According to DFT (r2SCAN), the (10-10) hexagonal Nb2Co3Ge surface (P63/mmc, No. 194) (thickness t = 4.2 Å) has a WF of 4.0 eV.
According to r²SCAN+D3(BJ)-ATM, the (100) tetragonal TiV2N surface (P4/nmm, No. 129) (thickness t = 4.5 Å) has a WF of 3.5 eV.
According to HISS, the (11-20) hexagonal HfPdNiAl surface (P-6m2, No. 187) (thickness t = 6.2 Å) has a WF of 4.4 eV.
At the DFT (PBEsol) level, the (001) orthorhombic LaAu surface (Pnma, No. 62) (thickness t = 11.8 Å) shows a WF of 2.8 eV.
According to DFT (PBEsol), the (001) monoclinic Y3Te2S2 surface (C2/m, No. 12) (thickness t = 7.2 Å) has a WF of 4.3 eV.
According to r²SCAN+D3(BJ), the (0001) surface of BaMo3Te3 (P63/m) (11.4 Å film) has a WF of 3.3 eV.
At the DFT (PBEsol) level, the (10-10) rhombohedral PtNi3 surface (R-3m, No. 166) (thickness t = 4.5 Å) shows a WF of 5.2 eV.
At the DFT (PBEsol) level, the (101) tetragonal Sc5Ru4In surface (P4/mmm, No. 123) (thickness t = 9.4 Å) shows a WF of 3.7 eV.
At the DFT (r2SCAN) level, the (101) tetragonal CaIr2Zn4 surface (I4/mmm, No. 139) (thickness t = 4.1 Å) shows a WF of 4.6 eV.
According to DFT (PBEsol), the (101) tetragonal Ta5Rh4Pd surface (P4/mmm, No. 123) (thickness t = 11.2 Å) has a WF of 4.2 eV.
According to DFT (r2SCAN), the (110) orthorhombic Ge3C2 surface (Imm2, No. 44) (thickness t = 4.9 Å) has a WF of 4.7 eV.
At the DFT (PBEsol) level, the (11-20) rhombohedral YScAsTe surface (R3m, No. 160) (thickness t = 6.0 Å) shows a WF of 3.5 eV.
At the DFT (r2SCAN) level, the (10-11) trigonal Pt2Ag surface (P-3m1, No. 164) (thickness t = 13.6 Å) shows a WF of 5.1 eV.
According to SOGGA, a freestanding sheet of HfNbSn2S8 has a WF of 5.6 eV.
At the r²SCAN+SOC level, the (11-20) hexagonal TaMo2CN2 surface (P-6m2, No. 187) (thickness t = 5.8 Å) shows a WF of 4.4 eV.
According to DFT (r2SCAN), the (100) surface of Ba2PtPd (P21/m) (17.1 Å film) has a WF of 2.6 eV.
According to r²SCAN+rVV10, the (001) orthorhombic Mn3P surface (Cmcm, No. 63) (thickness t = 6.9 Å) (remark: not the ground state) has a WF of 3.8 eV.
According to BEEF-vdW, the (100) tetragonal GdPt2Si2 surface (P4/nmm, No. 129) (thickness t = 6.3 Å) has a WF of 4.5 eV.
At the DFT (r2SCAN) level, the (010) orthorhombic Ru3CuAl6 surface (Amm2, No. 38) (thickness t = 4.3 Å) shows a WF of 4.7 eV.
According to DFT (LDA), a sheet of HfTiSe3Te (Pm) (2 layers) (remark: doubtful) has a WF of 5.3 eV.
At the hybrid DFT (HSE06) level, the (001) surface of Nb4InTe4Se4 (F-43m) (16.5 Å film) shows a WF of 5.3 eV.
At the MGGAC level, the (10-10) trigonal La2Ir surface (P-3m1, No. 164) (thickness t = 14.6 Å) shows a WF of 2.5 eV.
At the HISS level, the (11-20) trigonal Zr2S surface (P-3m1, No. 164) (thickness t = 7.0 Å) shows a WF of 3.2 eV.
At the DFT (LDA) level, the (110) tetragonal NbPdZn2 surface (P4/mmm, No. 123) (thickness t = 8.1 Å) shows a WF of 4.7 eV.